{"formula": "the aqueous cleavage of the Si-O bond of SiF3-OSi(OH)3 (a cluster model of SiO2) by HF with acetic acid", "case": "3 further explicit waters, etchant at 1 mol/L, its parts already together, associative path", "xc": "r²SCAN-D4/SMD//B3LYP-D4", "remark": "this method missed its lab check", "Gibbs free energy of the third intermediate (adduct) relative to the separated reactants at 25 °C [kJ/mol]": -0.5, "ΔG‡ of TS4 (Si–O bond scission) measured from the separated reactants at 25 °C [kJ/mol]": 10.1, "Gibbs free energy change from the separated reactants to the product complex at 25 °C [kJ/mol]": 0.3}
{"formula": "aqueous Si(NH2)2(OH)-OSiH3 + HF reaction (Si–O cleavage, silicon oxynitride cluster model)", "case": "1 M etchant, 3 more waters treated explicitly, associative channel", "xc": "LC-ωPBE-D3(BJ)/SMD//B3LYP-D4", "remark": "this method missed its lab check", "Gibbs free energy of the third intermediate (adduct) relative to the separated reactants at 25 °C [kJ/mol]": -52.0, "Gibbs free energy of TS4 (Si–F bond formation) relative to the separated reactants at 25 °C [kJ/mol]": -17.0, "ΔG(separated reactants → adduct Int4) at 25 °C [kJ/mol]": -70.9, "relative free energy ΔG of the Si–O bond-breaking transition state TS5 at 25 °C (separated reactants taken as zero) [kJ/mol]": 4.4, "Gibbs free energy change from the separated reactants to the product complex at 25 °C [kJ/mol]": -37.2}
{"formula": "HF2⁻ attack on a TaO(OH)2-OTaO(OH)2 cluster representing Ta2O5 with Ta–O bond rupture in aqueous medium", "case": "3 additional explicit water molecules, 1 M etchant, pathway in which the metal first binds the incoming group", "xc": "PBE0-D3(BJ)/SMD//B3LYP-D4", "remark": "this method missed its lab check; includes the metal's uptake of water; the metal may hold too few waters; forms with a further bridge, which can be much lower, were left out", "G_rel of intermediate 3 (bond intact, new non-H2O ligand on metal, zero at separated reactants, 25 °C) [kJ/mol]": -100.6, "Gibbs free energy change from the separated reactants to the product complex at 25 °C [kJ/mol]": -79.7}
{"formula": "the aqueous cleavage of the Si-N bond of Si(NH2)2-NH in the ring Si(NH2)2NH(SiH2NH)2 (a cluster model of silicon nitride) by HF with H3O⁺", "case": "3 further explicit waters, etchant at 1 mol/L, its parts already together, associative path", "xc": "LC-ωPBE-D3(BJ)/SMD//B3LYP-D4", "remark": "this method missed its lab check", "Gibbs free energy of the third intermediate (adduct) relative to the separated reactants at 25 °C [kJ/mol]": -88.3, "ΔG‡ of TS4 measured from the separated reactants at 25 °C (step with 2 H transfers) [kJ/mol]": -67.2, "ΔG(separated reactants → adduct Int4) at 25 °C [kJ/mol]": -132.7, "relative free energy ΔG of the Si–N bond-breaking transition state TS5 at 25 °C (separated reactants taken as zero) [kJ/mol]": -105.0, "Gibbs free energy change from the separated reactants to the product complex at 25 °C [kJ/mol]": -176.6}
{"formula": "Si-O bond breaking by NH3(aq) in SiO2 modeled as a Si(OSiH3)2(OH)-OSiH3 cluster", "case": "1 M etchant, 3 more waters treated explicitly, associative channel", "xc": "r²SCAN-D4/SMD//B3LYP-D4", "remark": "this method missed its lab check", "Gibbs free energy of the third intermediate (adduct) relative to the separated reactants at 25 °C [kJ/mol]": 92.6, "ΔG(separated reactants → adduct Int4) at 25 °C [kJ/mol]": 92.7, "ΔG‡ of TS4 (Si–O bond scission) measured from the separated reactants at 25 °C [kJ/mol]": 93.3, "Gibbs free energy change from the separated reactants to the product complex at 25 °C [kJ/mol]": 50.5}
{"formula": "Si–N bond scission by aqueous HF/H3PO4 in the SiN_x model cluster Si(NHSiH3)3-NH2", "case": "associative mechanism, 3 additional explicit waters, preformed etchant complex at 1 mol/L", "xc": "r²SCAN-D4/SMD//B3LYP-D4", "remark": "this method missed its lab check", "Gibbs free energy of the third intermediate (adduct) relative to the separated reactants at 25 °C [kJ/mol]": -57.0, "ΔG‡ of TS4 (Si–O bond scission) measured from the separated reactants at 25 °C [kJ/mol]": -13.8, "ΔG(separated reactants → adduct Int4) at 25 °C [kJ/mol]": -59.4, "relative Gibbs energy of TS5 (H transfer, 25 °C, separated reactants = 0) [kJ/mol]": -52.2, "G_rel of the 5th intermediate (adduct, T = 25 °C, referenced to separated reactants) [kJ/mol]": -48.2, "ΔG(isolated reactants → TS6) at 25 °C with the Si-N bond breaking in TS6 [kJ/mol]": -25.7}
{"formula": "the aqueous cleavage of the Si-N bond of Si(OH)3-NH2 (a cluster model of silicon nitride) by OH⁻", "case": "3 further explicit waters, etchant at 1 mol/L, associative path", "xc": "PBE0-D3(BJ)/SMD//B3LYP-D4", "remark": "this method missed its lab check", "Gibbs free energy of the third intermediate (adduct) relative to the separated reactants at 25 °C [kJ/mol]": -5.6, "ΔG‡ of TS4 (Si–N bond scission) measured from the separated reactants at 25 °C [kJ/mol]": -1.1, "Gibbs free energy change from the separated reactants to the product complex at 25 °C [kJ/mol]": -52.2}
{"formula": "aqueous Ge(OH)F2-OGe(OH)3 + H2O2 reaction (Ge–O cleaved, etchant O–O bond preserved, GeO2 cluster model)", "case": "1 M etchant, 3 more waters treated explicitly, associative channel", "xc": "ωB97M-V/C-PCM//B3LYP-D4", "remark": "this method missed its lab check", "Gibbs free energy of the third intermediate (adduct) relative to the separated reactants at 25 °C [kJ/mol]": 16.8, "Gibbs free energy change at 25 °C from the separated reactants to transition state 4 (H-transfer step) [kJ/mol]": 17.3, "ΔG(separated reactants → adduct Int4) at 25 °C [kJ/mol]": 17.2, "relative free energy ΔG of the Ge–O bond-breaking transition state TS5 at 25 °C (separated reactants taken as zero) [kJ/mol]": 26.1, "Gibbs free energy change from the separated reactants to the product complex at 25 °C [kJ/mol]": 20.6}
{"formula": "F⁻-induced Ge–N scission under aqueous conditions in the Ge(OH)3-NH2 cluster model of an oxidized germanium nitride surface", "case": "1 M etchant, 3 more waters treated explicitly, associative channel", "xc": "PBE0-D3(BJ)/SMD//B3LYP-D4", "remark": "this method missed its lab check", "Gibbs free energy of the third intermediate (adduct) relative to the separated reactants at 25 °C [kJ/mol]": 22.6, "ΔG‡ of TS4 (Ge–N bond scission) measured from the separated reactants at 25 °C [kJ/mol]": 37.2, "Gibbs free energy change from the separated reactants to the product complex at 25 °C [kJ/mol]": -4.7}
{"formula": "HF2⁻ attack on a TiF3-OTi(OH)3 cluster representing TiO2 with Ti–O bond rupture in aqueous medium", "case": "3 additional explicit water molecules, 1 M etchant, pathway in which the metal first binds the incoming group", "xc": "LC-ωPBE-D3(BJ)/SMD//B3LYP-D4", "remark": "this method missed its lab check; includes the metal's uptake of water; the metal may hold too few waters; forms with a further bridge, which can be much lower, were left out", "G_rel of intermediate 3 (bond intact, new non-H2O ligand on metal, zero at separated reactants, 25 °C) [kJ/mol]": -63.6, "ΔG‡ of TS4 (Ti–O bond scission) measured from the separated reactants at 25 °C [kJ/mol]": -23.6, "Gibbs free energy change from the separated reactants to the product complex at 25 °C [kJ/mol]": -59.8}
{"formula": "the aqueous cleavage of the Si-N bond of SiF3-N(SiH3)2 (a cluster model of silicon nitride) by HF with HCl", "case": "3 further explicit waters, etchant at 1 mol/L, its parts already together, associative path", "xc": "LC-ωPBE-D3(BJ)/SMD//B3LYP-D4", "remark": "this method missed its lab check", "Gibbs free energy of the third intermediate (adduct) relative to the separated reactants at 25 °C [kJ/mol]": -14.0, "ΔG‡ of TS4 (Si–N bond scission) measured from the separated reactants at 25 °C [kJ/mol]": 2.7, "Gibbs free energy change from the separated reactants to the product complex at 25 °C [kJ/mol]": -43.9}
{"formula": "the aqueous cleavage of the Si-N bond of SiF3-N(SiH3)2 (a cluster model of silicon nitride) by water (helped by H2PO4⁻)", "case": "3 further explicit waters, etchant at 1 mol/L, associative path", "xc": "r²SCAN-D4/SMD//B3LYP-D4", "remark": "this method missed its lab check", "Gibbs free energy of the third intermediate (adduct) relative to the separated reactants at 25 °C [kJ/mol]": -14.0, "Gibbs free energy change at 25 °C from the separated reactants to transition state 4 (H-transfer step) [kJ/mol]": 11.0, "ΔG(separated reactants → adduct Int4) at 25 °C [kJ/mol]": 5.1, "Gibbs free energy change from the separated reactants to the product complex at 25 °C [kJ/mol]": -34.5}